{"formula": "gas-phase abstraction Rh(EtCp)(CO)2 + Br → Rh(cyclo[C(CHCH3)CHCHCHCH])(CO)2 + HBr", "xc": "transition-state theory with Eckart tunneling on ωB97M-V//ωB97X-D3(BJ)", "remark": "not checked against measurements; the pair may be trapped as a complex", "log10 per-collision reaction probability (HPL, 100 °C)": -3.2, "log10 per-collision reaction probability (HPL, 200 °C)": -3.1, "log10 per-collision reaction probability (HPL, 300 °C)": -3.0, "log10 per-collision reaction probability (HPL, 400 °C)": -2.9}